Computed values

crystal	space group	method	volume [Å³ per atom]
Sc7Ge2Te2	Imm2	r2SCAN	22